First-principles data

We ran r2SCAN on r2SCAN+rVV10 geometries on intact adsorbed PhSH on hydroxylated m-HfO<sub>2</sub>(-111) with terminal and bridging OH coverages of 2.3 and 2.3 nm⁻² (coverage 0.76 per nm²) and found that its adsorbate-induced vacuum level shift relative to the adsorbate-free surface is -0.20 eV.
We ran r2SCAN on r2SCAN+rVV10 geometries on the adsorbed product of the step O-H* + Ti(OiPr)4 → O-Ti(OiPr)3* + iPrOH on hydroxylated α-Al2O3(0001), with 15.3 bridging OH per nm² (coverage 0.73 per nm²) (remark: the product may have lower forms) and found that its adsorbate-induced vacuum level shift relative to the adsorbate-free surface is 0.27 eV.
We ran r2SCAN on r2SCAN+rVV10 geometries on the adsorbed product of the step O-H* + Si(nPr)(OMe)3 → O-Si(nPr)(OMe)2* + MeOH on (101) face of alpha-cristobalite SiO<sub>2</sub> carrying 4.9 hydroxyls per square nanometre as single silanols (coverage 0.61 per nm²) (remark: the product may have lower forms) and found that its adsorbate-induced vacuum level shift relative to the adsorbate-free surface is -0.65 eV.
When intact adsorbed HfCl4 on Si(100)-(2×1), with one H on each dimer atom (coverage 0.85 per nm²) is calculated with r2SCAN on r2SCAN+rVV10 geometries, the adsorbate-induced vacuum level shift relative to the adsorbate-free surface is 0.41 eV.